- hexagonal PdBeP (space group P-62m, No. 189): DFT-r2SCAN density 6.23 g/cm³, energy above competing phases 433 meV/atom, cohesive energy 3.84 eV/atom, states at Fermi level 0.57 per eV per atom
- tetragonal UMn2P2 (space group I4/mmm, No. 139): DFT-PBE density 9.76 g/cm³, energy above competing phases -43 meV/atom, cohesive energy 5.01 eV/atom, states at Fermi level 0.74 per eV per atom
- Tl3BO3 (space group P63/m): r²SCAN+rVV10 density 8.26 g/cm³, energy above competing phases -38 meV/atom, cohesive energy 4.59 eV/atom
- monoclinic cesium chromium tribromide (space group C2/c, No. 15): DFT-PBE density 4.07 g/cm³, cohesive energy 2.95 eV/atom